First-principles data

1. zirconia in C2/m: r²SCAN formation energy -3.71 eV/atom; vs expt.: ZrO2 (phase not stated): formation enthalpy = -1101 kJ/mol (298 K)
2. TiTaAlC in P-3m1, P-3m1 order with 17% unlike pairs: r²SCAN formation energy -0.75 eV/atom
3. LuInSi2O7 in C2: PBEsol formation energy -2.79 eV/atom
4. InSc3N4 in P-6m2: RPBE (remark: doubtful: it includes the strain energy of another functional's geometry) formation energy -1.33 eV/atom
5. AgScO2 in I41/amd: PBEsol formation energy -2.13 eV/atom
6. Ba2Bi2O5 in P21/c: WC (remark: doubtful: it includes the strain energy of another functional's geometry) formation energy -1.95 eV/atom
7. In5Ga3Se6S2 in P3m1: PBE+D3(BJ) formation energy -0.52 eV/atom
8. ordered Hf0.75Zr0.25O2 in Cmmm: SevenNet-l3i5 (machine-learned potential) formation energy -3.42 eV/atom